Q: What does HSE06 give for the (S_Ge–P_Ge) defect complex in Ge-I?
A: The M_tot (q = +1) is 0 μ_B.

Q: What does HSE06 give for the (v_Hf–Ti_Hf) defect complex in hafnon (HfSiO4) (remark: Ti_Hf–v_Hf(-5) may not be converged)?
A: The M_tot (q = -5) is 1 μ_B.